DFT-r2SCAN gives LaY3N4 (P2/c) an E_form of -1.81 eV atom⁻¹.

r²SCAN+U predicts that CsLuNiO3 (Cmcm) has an E_form of -2.30 eV atom⁻¹.

DFT-r2SCAN gives MgTi2Rh5B2 (P4/mbm) an E_form of -0.74 eV atom⁻¹.

DFT-r2SCAN predicts that AgIn4F12 (I4/mmm) has an E_form of -2.52 eV atom⁻¹.